Simulation summary

HfTaC2 (#123) by LDA → near-Fermi-level density of states (DOS, window half-width ≈ 0.2 eV) 0.274 states/eV per atom, ⟨vF⟩ 7.880 10⁵ m/s
CuIn4 (I4/mmm) by LAK → near-Fermi-level density of states (DOS, window half-width ≈ 0.2 eV) 0.374 states/eV per atom
MgPd2Sn2 (#129) by r2SCAN (remark: doubtful) → near-Fermi-level density of states (DOS, window half-width ≈ 0.2 eV) 0.397 states/eV per atom
tetragonal FeSe by LDA (remark: not the ground state; doubtful) → near-Fermi-level density of states (DOS, window half-width ≈ 0.2 eV) 0.707 states/eV per atom, ⟨vF⟩ 2.678 10⁵ m/s
WRu3 (R-3m) by r2SCAN+rVV10 → near-Fermi-level density of states (DOS, window half-width ≈ 0.2 eV) 1.424 states/eV per atom, ⟨vF⟩ 3.290 10⁵ m/s
GaB3N2As2 (#156) by LDA → near-Fermi-level density of states (DOS, window half-width ≈ 0.2 eV) 0.161 states/eV per atom
CaMg4La (#216) by r2SCAN → near-Fermi-level density of states (DOS, window half-width ≈ 0.2 eV) 0.588 states/eV per atom
SnSi2 (P-3m1), on the lattice of GeSi2 by PBE → near-Fermi-level density of states (DOS, window half-width ≈ 0.2 eV) 0.065 states/eV per atom, Voigt–Reuss–Hill shear modulus 34.06 GPa, VRH Young's modulus 93.40 GPa, elastic stiffness constant C11 173.7 GPa, elastic stiffness constant C12 101.7 GPa, elastic stiffness constant C13 83.53 GPa